We ran r²SCAN on the Cl_{i}–Bi_{Si} center in Si-I (charge 0, C1 but nearly Cs symmetry, atom: the defect's Cl, with 1 Si and 1 Bi as neighbours) (remark: may depend on the cell's size and k-points) and found that its single-atom (Einstein) wavenumber (stiffest axis, with all other atoms held) is 385 cm-1, its single-atom (Einstein) wavenumber (middle axis, with all other atoms held) is 164 cm-1 and its single-atom (Einstein) wavenumber (softest axis, with all other atoms held) is 69 cm-1. When the Zr_{Hf}–Si_{Hf} center in ferroelectric orthorhombic HfO2 (charge -2, C1 symmetry, atom: the defect's Si, with 3 O as neighbours) is calculated with PBEsol at r2SCAN's lattice, the single-atom (Einstein) wavenumber (stiffest axis, with all other atoms held) is 390 cm-1. We ran r²SCAN on the H_{i}–Cl_{C} center in 4H-SiC [P6_3mc, hexagonal] (4H polytype, charge +1, C1 symmetry, atom: the defect's H, with 1 Si as neighbours) and found that its single-atom (Einstein) wavenumber (stiffest axis, with all other atoms held) is 2285 cm-1, its single-atom (Einstein) wavenumber (middle axis, with all other atoms held) is 1371 cm-1 and its single-atom (Einstein) wavenumber (softest axis, with all other atoms held) is 1275 cm-1. We ran r²SCAN on P_{O} in α-quartz SiO2 [P3_221, trigonal] (charge 0, C1 symmetry, atom: the defect's P, with 2 Si as neighbours) and found that its single-atom (Einstein) wavenumber (stiffest axis, with all other atoms held) is 448 cm-1, its single-atom (Einstein) wavenumber (middle axis, with all other atoms held) is 368 cm-1 and its single-atom (Einstein) wavenumber (softest axis, with all other atoms held) is 170 cm-1.